## BaPdP2O7 (space group Pnma)
G₀W₀@r2SCAN results
computed smallest vertical QP gap minus fundamental QP gap (G₀W₀ without e–h interaction): 0.02 eV

## RuC (space group F-43m, #216), temperature: 300
Boltzmann equation in r2SCAN results
average lattice thermal conductivity at 300 K (r2SCAN): 133.1 W/(m·K)
lowest principal lattice thermal conductivity at 300 K from the phonon Boltzmann equation with r2SCAN force constants: 133.06 W/(m·K)
ratio of maximum to minimum directional lattice thermal conductivity at 300 K from the Boltzmann transport equation with the r2SCAN functional: 1.00
r2SCAN Boltzmann-equation mean phonon linewidth relative to frequency at 300 K: 0.30 %
fraction of the phonon thermal conductivity carried by interband tunneling at 300 K (r2SCAN BTE): 0.00 %

## Ta3V2WC (space group Fd-3m, #227)
PBEsol results
enthalpy of formation: -0.32 eV/atom

## MoRe3B4 (space group P-3m1, #164)
r²SCAN results
enthalpy of formation: -0.31 eV/atom

## CdGaSbS (space group Pmn2_1, #31), temperature: 900, bands: hse06, carriers: electrons, doping: 19
perturbation theory (r2SCAN) results
high-frequency dielectric constant used as input to AMSET: 9.1

## AcMg2Bi2 (space group P-3m1, #164)
r2SCAN+rVV10 results
intraband plasma frequency for a-axis polarisation: 4.34 eV
Drude plasma frequency for E ∥ b: 4.34 eV
plasma frequency along the c axis: 1.29 eV
largest principal plasma frequency: 4.34 eV

## CaAu2Si2 (space group I4/mmm)
PBEsol results
net magnetic moment μ: 0.00 μ_B/atom

## ZnMo3Te4 (space group P-1, #2)
r2SCANh results
volume: 24.9 Å³ per atom

## Ba4Pd2Ge (space group I-42d, #122)
r²SCAN results
computed VBM–CBM gap: 0.23 eV

## Tc5BeSi2 (space group I4/mcm, #140), (101)-oriented surface
r²SCAN results
surface energy σ: 2.44 J m-2

## CuAu-ordered GaAlN2 (space group P-4m2, #115), temperature: 300, grain: 20
r²SCAN results
c-axis phonon thermal conductivity κ_ph at T = 300 K (Boltzmann transport equation, r²SCAN meta-GGA): 118.61 W/(m·K)

## CrCd3Al28Sb32 (space group P-43m, #215)
r2SCAN+rVV10 results
largest site-resolved magnetic moment: 3.19 μ_B
saturation magnetization: 0.00 T
magnitude of the spin polarization at the Fermi level: 0.00 %
E(lowest non-FM order) − E(FM): -7 meV per magnetic atom